* a stack of amorphous Al2O3 between Pt(111) electrodes, interface 2: PBEsol (remark: one small model of the interface; the same calculation in HSE06 failed its lab check) electron barrier from the Fermi level to the oxide's CBM 1.65 eV
* AlN(10-10), with one OH on each top Al and one H on each top N, C atom (in C3H9Si; bonded to 3 H and Si; one of 3 alike) of the adsorbed product of the step O-H* + SiMe3(NMe2) → O-SiMe3* + HNMe2, coverage 1.08 per nm²: r²SCAN ΔSCF on r²SCAN+rVV10 geometries (remark: not checked against measurements; the surface is metastable, as it has a lower form; the product may have lower forms) core-level C 1s binding-energy shift (relative to C bonded to 3 H and Si in gaseous SiMe3(NMe2)) -0.91 eV, initial-state part of the C 1s shift (relative to C bonded to 3 H and Si in gaseous SiMe3(NMe2)) 0.01 eV, final-state (screening) part of the C 1s shift (relative to C bonded to 3 H and Si in gaseous SiMe3(NMe2)) -0.92 eV
* 4H-SiC [P6$_{3}$mc], Y substitutional on Si ($\mathrm{Y_{Si}}$), lowest-energy configuration for each charge state: r2SCAN (remark: not checked against measurements) lowest principal value of the elastic dipole (positive if it expands the crystal) (charge -1, Fermi level at the valence band top) 19.6 eV, middle principal value of the elastic dipole (positive if it expands the crystal) (charge -1, Fermi level at the valence band top) 22.0 eV, highest principal value of the elastic dipole (positive if it expands the crystal) (charge -1, Fermi level at the valence band top) 22.0 eV
* antipolar orthorhombic (Pbca) HfO2 with uncompensated vacancies on 6.25% of the O sites, stress-free, Hf32O60 cell: LDA (remark: not checked against measurements) shortest edge of the pseudocubic cell 4.940 Å, middle edge of the pseudocubic cell 4.954 Å, longest edge of the pseudocubic cell 5.184 Å